r2SCAN meta-GGA predicts that Mg solute atom at the [001] symmetric tilt Σ5 (210) grain boundary in face-centred cubic Al (ground-state solute position, one solute per 0.89 nm² of boundary) has a solute-to-nearest-Al distance for the Mg solute of 3.00 Å and a magnesium solute atomic volume from Voronoi analysis of 20.0 Å3.